Task: estimate the DFT (r2SCAN) result for PdZnPr₂O₆ (P2₁/c).
Answer: distance to the next valence band 0.00 eV